Simulation summary

Compound  Space group  Method  Result
PbHgTe2  P3m1  SevenNet-l3i5 (machine-learned potential)  shear modulus (Hill average) 3.38 GPa; Young's modulus (Hill average) 9.68 GPa; elastic constant C11 33.40 GPa; elastic constant C12 18.49 GPa; elastic constant C13 19.03 GPa; elastic constant C33 43.03 GPa
CaAl2ZrO6  R32  PBEsol  density 4.758 g/cm³; mean distance to the nearest neighbour 1.933 Å; lattice constant a 5.210 Å; lattice constant c 12.53 Å; mean distance from the Ca site to its 3 nearest neighbours 2.226 Å